r2SCAN+rVV10 shifted to the HSE06 gap predicts that Ca3BiSb in Pmmn, orthorhombic has a computed offset of the absorption onset above the band gap of 0.75 eV, a direct absorption onset at α = 10 μm⁻¹ of 1.94 eV, an optical absorption coefficient for vertical transitions at a wavelength of 589 nm of 19 per μm and a limiting efficiency of a 0.5-micrometre-thick solar cell based on the direct absorption spectrum of 15.8 %.